DFT results

An Au atom occupying an Ir lattice site in IrMgZn [No. 74] (8.33% Au-doped) was studied in DFT-r2SCAN, where its cell parameter a equals 4.921 Å, its lattice parameter b equals 5.540 Å, its unit-cell edge length c equals 6.937 Å, its mean distance between the dopant and its 12 nearest neighbours equals 2.838 Å and its volume change per atom equals 0.773 %.
Cu₂RhTi(100) [No. 139] (7.1 Å slab) was studied in WC, where its mean density of states in a window of roughly ±0.2 eV centred on E_F equals 0.637 states/eV per atom.
Within DFT-r2SCAN, a Pd atom occupying a Nb lattice site in Mg₃Nb₆O₁₁ [No. 164] (1/12 substitution) is found to have a cell parameter a of 6.055 Å, a unit-cell edge length c of 7.463 Å, a mean distance between the dopant and its 5 nearest neighbours of 2.448 Å and a volume change per atom of 0.606 %.
Within DFT-PBEsol, a S atom occupying an O lattice site (site 1 of 4) in B₂CsO₆Ta [No. 31] (1/24 substitution) is found to have a substitutional energy of 3.41 eV.
Within DFT-r2SCAN, a neutral vacancy on the Ni sublattice (site 1 of 3) in CoFe₂MnNi₈ [No. 123] (periodic cell with 48 atoms) (remark: doubtful: the cells may be in different spin or electronic states, so their differences needn't come from the stated change) is found to have a mean density of states in a window of roughly ±0.4 eV centred on E_F of 0.574 states/eV per atom, a spin polarisation near the Fermi level of -49.60 % and a M_tot per cell of 68.43 Bohr magnetons.
The (10-11) surface of Ag3Al4 [R-3m] (7.6 Å film) was studied in DFT-r2SCAN, where its mean NN distance equals 2.641 Å, its slab thickness between the outermost nuclei equals 6.662 Å and its min. internuclear distance equals 2.609 Å.
Within DFT-HSE06, BiLaSe₄Tl₂ [No. 10] is found to have a calculated energy band gap of 1.10 eV.
Pt2GeSn [Pmmn] was studied in SevenNet-l3i5 (machine-learned potential), where its bulk modulus B_0 equals 123 GPa.
Co8SiGe3 [Pm] was studied in SevenNet-l3i5 (machine-learned potential), where its average volume per atom equals 11.4 Å^3/atom.
Ga₂PdY₂(010) [No. 12] (8.6 Å slab) was studied in DFT-r2SCAN, where its mean density of states in a window of roughly ±0.2 eV centred on E_F equals 0.751 states/eV per atom.
C₄SiTaZr₂(112̄0) [No. 156] (8.5 Å slab) was studied in BEEF-vdW, where its work function Φ equals 3.54 eV.
A Ga atom occupying an Al lattice site in Ag₂Al₂Zn₃ [No. 12] (1/8 substitution) was studied in PBEsol+D3(BJ), where its mean density of states in a window of roughly ±0.4 eV centred on E_F equals 0.316 states/eV per atom.
A Ru atom occupying a Mn lattice site in Mn₃Pt [No. 221] (8.33% Ru-doped) was studied in DFT-PBEsol (remark: doubtful), where its cell parameter a equals 3.661 Å, its mean distance between the dopant and its 12 nearest neighbours equals 2.591 Å and its volume change per atom equals 5.827 %.
Within r²SCAN+D3(BJ)+SOC, CdMgSe₂ [No. 122] is found to have a directional harmonic mean hole mass ⟨1/m_h*⟩⁻¹ of 0.407 m₀.
A neutral Pd-on-Mg antisite (site 4 of 4) in Mg3Pd [P63cm] (24-atom cell) was studied in HSE03, where its mean density of states in a window of roughly ±0.4 eV centred on E_F equals 0.378 states/eV per atom.
A neutral vacancy on the Ga sublattice (site 6 of 6) in AlAs₄Ga₆P₃ [No. 44] (periodic cell with 28 atoms) was studied in DFT (LDA), where its calculated largest energy gap near the Fermi level equals 0.744 eV and its calculated highest occupied to lowest unoccupied eigenvalue gap equals 0.000 eV.